Computed values

PdPt<sub>2</sub>Fe<sub>3</sub>, (101)-cut slab, approximately 10 Å in thickness, {301}-oriented with respect to the parent tetragonal axes | DFT (PBEsol) | calculated E<sub>gap</sub>: 0.00 eV